Computed values

crystal  symmetry  theory  remark  harmonic mean of the directional hole effective masses [mₑ]
monoclinic SnY<sub>2</sub>SiO<sub>7</sub>  Cm  DFT (PBEsol)  doubtful  2.096